Simulation summary

At the r²SCAN on r²SCAN+rVV10 geometries level, a surface Cu atom (bonded to 9 Cu, and to Si of the adsorbate; level with the adsorbate-free surface's top heavy atom; Cu-Cu 2.47 to 2.57 Å, Cu-adsorbate Si 2.27 Å) beside reacted SiHCl3 (split into Cl2HSi (on Cu) and Cl (on Cu)) on pristine copper (111) substrate (at a coverage of 1.14/nm²) (remark: other products may be lower) shows a Bader charge of Cu (ground state) of -0.13 e and a Bader charge of Cu (with the core hole, counting its charge) of 0.40 e.